Computed values

tetragonal Cu3Ti5 (space group No. 123) | r2SCAN | shear elastic modulus: 52 GPa | modulus of elasticity in tension: 137 GPa
HfZrO4 (space group P-1) | r2SCAN | shear elastic modulus: 98 GPa | modulus of elasticity in tension: 251 GPa
triclinic Ti11O18 (space group No. 1) | r²SCAN+rVV10 | shear elastic modulus: 86 GPa | modulus of elasticity in tension: 226 GPa
cubic Ir2Zr4N (space group No. 227) | r2SCAN | shear elastic modulus: 80 GPa | modulus of elasticity in tension: 211 GPa
tetragonal Co2N (space group No. 123) | r2SCAN | shear elastic modulus: 110 GPa | modulus of elasticity in tension: 280 GPa
monoclinic ordered Hf0.2Ti0.8Te2 (space group No. 12) | r²SCAN+rVV10 | shear elastic modulus: 20 GPa | modulus of elasticity in tension: 50 GPa
rhombohedral Sc4CS2 (space group No. 166) | r²SCAN+rVV10 | shear elastic modulus: 58 GPa | modulus of elasticity in tension: 147 GPa
Li2CoW2O8 (space group P-1) | r²SCAN+U | shear elastic modulus: 62 GPa | modulus of elasticity in tension: 159 GPa
rhombohedral Sc4NaS5 (space group No. 166) | r2SCAN | shear elastic modulus: 49 GPa | modulus of elasticity in tension: 122 GPa
tetragonal Y2Ge2O7 (space group No. 92) | r2SCAN | shear elastic modulus: 61 GPa | modulus of elasticity in tension: 161 GPa
monoclinic Al5Cu6 (space group No. 8) | r2SCAN | shear elastic modulus: 63 GPa | modulus of elasticity in tension: 164 GPa
triclinic ordered Hf0.875Ti0.125O2 (space group No. 1) | r2SCAN | shear elastic modulus: 102 GPa | modulus of elasticity in tension: 252 GPa
trigonal Ga4Li5 (space group No. 164) | r²SCAN+rVV10 | shear elastic modulus: 44 GPa | modulus of elasticity in tension: 101 GPa
Cu | r2SCAN | shear elastic modulus: 58 GPa | modulus of elasticity in tension: 155 GPa; vs experimental value: shear modulus 46 GPa (298 K, annealed), Young's modulus 117 GPa (fcc)
tetragonal Sn3PdBa (space group No. 107) | r2SCAN | shear elastic modulus: 28 GPa | modulus of elasticity in tension: 72 GPa
orthorhombic PbSrGeO4 (space group No. 19) | r2SCAN | shear elastic modulus: 38 GPa | modulus of elasticity in tension: 95 GPa
orthorhombic Al2SrO4 (space group No. 62) | r2SCAN | shear elastic modulus: 111 GPa | modulus of elasticity in tension: 277 GPa
tetragonal ordered Mg0.5Hg0.5Se (space group No. 122) | r²SCAN+rVV10 | shear elastic modulus: 15 GPa | modulus of elasticity in tension: 40 GPa
monoclinic GeO2 (space group No. 12) | r²SCAN+U | shear elastic modulus: 99 GPa | modulus of elasticity in tension: 256 GPa; vs experimental value: GeO2 (amorphous): shear modulus 18 GPa; GeO2 (amorphous, vitreous): Young's modulus 43.3 GPa (298 K)
triclinic MgSb4O8 (space group No. 2) | r2SCAN | shear elastic modulus: 36 GPa | modulus of elasticity in tension: 93 GPa
monoclinic BiIrSb (space group No. 14) | r2SCAN | shear elastic modulus: 69 GPa | modulus of elasticity in tension: 172 GPa
BaRu6O12 (space group P4/n) | r2SCAN | shear elastic modulus: 52 GPa | modulus of elasticity in tension: 139 GPa
LaN2 (space group C2/c) | r2SCAN | shear elastic modulus: 45 GPa | modulus of elasticity in tension: 119 GPa
cubic MgLa3N (space group No. 221) | r²SCAN+rVV10 | shear elastic modulus: 36 GPa | modulus of elasticity in tension: 90 GPa